DFT results

formula & symmetry & system & theory & remark & result \\
\hline
Cu$_2$SnSiO$_6$ & Pmm2 & [100]–[010] shear strain: +0.75% & HSE06 & not the ground state & maximum spin magnetic moment on a single atom 0.773 μB; E$_{strain}$ 0.041 meV/atom; shear stress 0.128 GPa \\
SrAlF$_6$ & Fm-3m & (001) in-plane biaxial strain of +3.6% & OFR2 & - & electronic density of states near the Fermi level (within about 0.2 eV) 1.735 states/eV per atom; E$_{strain}$ 17.71 meV/atom; mean biaxial stress (tension positive) 4.004 GPa \\